3C-SiC (F-43m) with V on 6.25% of the Si sites (3.0×10²¹ cm⁻³), periodic array of neutral dopants, at the undoped r2SCAN lattice, site symmetry -42m, no spin-orbit coupling by r²SCAN (remark: not checked against measurements; another form is close in energy, and other methods may prefer it) -> vanadium character of the conduction band edge 13 %, CBM exchange splitting ΔEex (minority − majority) 0.035 eV
2H-WSe2 (P63/mmc) with V on 12.5% of the W sites (2.0×10²¹ cm⁻³), bulk layered crystal, periodic array of neutral dopants, at the undoped r2SCAN+rVV10 lattice, no spin-orbit coupling by TASK on r2SCAN+rVV10 geometries (remark: not checked against measurements) -> vanadium character of the conduction band edge 14 %, CBM exchange splitting ΔEex (minority − majority) 0.153 eV